First-principles data

At the PBEsol level, CoPd2 (#139) shows a lattice constant a of 2.687 Å and a lattice constant c of 11.10 Å. At the PBEsol level, arsenic incorporated on the oxygen sublattice (As_O) (1-fold site) in tetragonal PbTiO3 (1 in 18) (remark: doubtful: the moment doesn't fit the electron count, so bands are partly filled on this k-mesh) shows a calculated widest gap near the Fermi level of 0.668 eV and a calculated gap between filled and empty levels of 0.000 eV. According to r2SCAN, Mn3FeB3C (#6) has a mean distance from B to its 2 nearest neighbours of 1.744 Å and a mean distance from C to its 2 nearest neighbours of 1.673 Å. According to r2SCAN, Mg3RhAg2 (#164) has a volume of 17 Å³ per atom. At the r2SCAN level, KNO2 (#14) shows a calculated smallest direct gap of 3.022 eV. At the r2SCAN+SOC level, the (110) surface of TiTaNbIr (F-43m) (8.9 Å film) (remark: doubtful: it includes the strain energy of another functional's geometry) shows a surface energy of 2.5 J/m². According to PET-OMat-S (machine-learned potential), Cs2SnBrI3 (#71) (remark: without LO-TO splitting) has a highest zone-center phonon frequency of 84 cm⁻¹. According to PBEsol, the Ag5Ga4(100) surface (#139) (9.9 Å film) has a work function of 4.2 eV. At the HSE06 level, Ba2MgAs2 (#36) shows a formation energy of -1.2 eV per atom. At the PBEsol+SOC level, the B1 AmP(110) surface (8.0 Å film) shows a density of states within about 0.2 eV of the Fermi level of 1.748 states/eV per atom, a largest spin moment on one atom of 5.945 μB and a largest orbital moment on one atom, in size of 1.144 μB. At the r2SCAN level, the YAu2(001) surface (#139) (17.9 Å film) shows a surface energy of 1.3 J/m². According to r2SCAN+D3(BJ), a neutral Li interstitial in SiTe2 (C2/c) (36-atom cell) has a calculated widest gap near the Fermi level of 0.318 eV and a calculated gap between filled and empty levels of 0.000 eV. According to optB88-vdW, the (001) surface of SrPt4Ga2 (P42/mnm) (4.0 Å film) has a density of states within about 0.2 eV of the Fermi level of 0.567 states/eV per atom. At the MACE-MPA-0 (machine-learned potential) level, BaNi2Si (#59) (remark: without LO-TO splitting) shows a highest zone-center phonon frequency of 358 cm⁻¹. According to PBEsol, BaPdBiSb (#11) has a lattice constant a of 4.914 Å, a lattice constant b of 4.940 Å and a lattice constant c of 9.755 Å. At the HSE06 level, RuPt2Al4 (#166) (remark: doubtful: it includes the strain energy of another functional's geometry) shows a formation energy of -1.1 eV per atom. According to rev-vdW-DF2, CaInGe (#194) has a bulk modulus of 42 GPa. According to TM, a neutral P vacancy in Al2PAs (Pca21) (32-atom cell) has a net spin moment of the cell of 0.956 μB and a largest spin moment on one atom of 0.079 μB. According to HISS, the Y4Ag2ZnAl(10-10) surface (#166) (4.4 Å film) has a calculated band gap of 0.0 eV. At the RS-DDH level, Ga5AlNP5 (#6) shows a calculated widest gap near the Fermi level of 0.956 eV and a calculated gap between filled and empty levels of 0.956 eV. At the r2SCAN level, the (11-20) surface of MgCrF6 (P312) (9.6 Å film) shows a surface energy of 1.0 J/m². At the PBEsol level, nitrogen incorporated on the oxygen sublattice (N_O) (site 2 of 7) in Li2Ti6O13 (#12) (7.69% N) shows a net spin moment of the cell of 1 μB and a largest spin moment on one atom of 0.517 μB. According to PET-OMAD-S (machine-learned potential), a neutral H interstitial in YW4O12 (I4/mmm) (34-atom cell, from the pure elements) has a formation energy of 3.0 eV. At the LDA level, the Ga2V2O7(010) surface (#12) (8.5 Å film) shows a net magnetic moment of 0.2 μB per atom.